{"formula": "Q³ α-cristobalite SiO2(101) surface (4.9 SiOH nm⁻²)", "case": "gain peak (mostly the bend of OH bonded to Hf and Si) in the infrared difference spectrum (after less before, reacting groups only, field normal to the surface, 20 cm-1 line width) of the step In-O-H* + HfCl4 → In-O-HfCl3* + HCl (earlier: InMe3 binds at O-H and loses Me as CH4, then H2O replaces the grafted group's Me with OH, releasing CH4 (twice)), computational cell 1.6 nm² in area", "xc": "r2SCAN+rVV10", "remark": "not checked against measurements; the product may have lower forms", "ΔIIR gained per cell (equal-height single line) [km/mol]": 160}
{"formula": "hydrogen-terminated silicon (100)-(2×1) with one hydrogen atom at each end of every dimer", "case": "gain peak (mostly the Si-H stretch of SiH bonded to three Si) in the infrared difference spectrum (after less before, reacting groups only, field normal to the surface, 20 cm-1 line width) of the step Si-H* + Hf(OMe)4 → Si-Hf(OMe)3* + MeOH, computational cell 1.2 nm² in area", "xc": "r2SCAN+rVV10", "remark": "not checked against measurements; the product may have lower forms", "ΔIIR gained per cell (equal-height single line) [km/mol]": 41}